When an O atom (bonded to 2 In and 1 Ga; 3.85 Å from the defect) at interstitial H (charge -1; as H on metal; nearest metals Zn at 1.7 Å, In at 1.8 Å, Ga at 3.0 Å, Zn at 3.0 Å and Ga at 3.5 Å) in amorphous InGaZnO4 (cooled at 270 K/ps) is calculated with r2SCAN (remark: such values missed their lab check; a learned potential made the glass; usually not the lowest form at this charge), the nuclear quadrupole coupling constant C_Q of ¹⁷O is 5.47 MHz and the EFG asymmetry parameter η is 0.29.

When a Zr atom (in C7H11NZr; bonded to N and 5 C, and to 2 O of the surface) of the adsorbed product of the step O-H* + O-Zr(C5H5)(NMe2)2* → (O)2Zr(C5H5)(NMe2)* + HNMe2 (earlier: ZrCp(NMe2)3 binds at O-H and loses NMe2 as HNMe2) on amorphous SiO2 with 4.1 OH groups/nm² (coverage = 0.69/nm2) is calculated with r2SCAN ΔSCF on r2SCAN+rVV10 geometries (remark: its lab check passed, but had no case like this; one small patch, and a learned potential made the glass; the surface is metastable, as it has a lower form; its calibration, in a metal, may not carry over; the product may have lower forms; less sure for a transition metal in a compound), the Zr 3d5/2 binding energy (referenced to the vacuum level of the adsorbate-free surface, calibrated to one measured line) is 187.53 eV.